With r²SCAN, we obtain for a Si vacancy with added H near the interface of SiO2 on the polar faces of 4H-SiC (3.2 Å into the 4H-SiC from interface 1, the Si face, (0001), of 4H-SiC against SiO2) (remark: one site in one model; a metastable level in HSE06; the passivant doesn't stay bonded at the defect; the defect moves or rebonds away from this site; the same calculation in HSE06 missed its lab check) a +3/+2 CTL referenced to the 4H-SiC VBM of 0.13 eV.